We ran HISS on a single oxygen vacancy with an added NH unit near the amorphous Al2O3/amorphous InGaZn4O7 heterointerface (0.1 Å from interface 1 on the amorphous Al2O3 side) (remark: one site in one model; a metastable level in HSE06; the passivant doesn't stay bonded at the defect; includes a wider rearrangement of the stack; the same calculation in HSE06 missed its lab check) and found that its (+2/+1) charge transition level above the VBM of amorphous InGaZn4O7 is 2.36 eV.

When O interstitial near the amorphous HfO2/amorphous InGaZn4O7 interface (a-HfO2 side, 4.3 Å from interface 1, nearest neighbors 2 Hf and 1 O (q = +2), 3 Hf (q = -2)) is calculated with hybrid DFT (HSE06) (remark: one site in one model; a metastable level; the glass itself may hold the carrier; not converged with the cell's size; this method missed its lab check), the (+2/0) charge transition level above the VBM of amorphous InGaZn4O7 is 0.97 eV, the (-1/-2) charge transition level above the VBM of amorphous InGaZn4O7 is 1.48 eV, the thermodynamic transition level (-1/-2), energy below the conduction band minimum of amorphous InGaZn4O7 is 0.99 eV, the (-1/-2) charge transition level above the VBM of amorphous HfO2 is 1.31 eV and the thermodynamic transition level (-1/-2), energy below the conduction band minimum of amorphous HfO2 is 4.24 eV.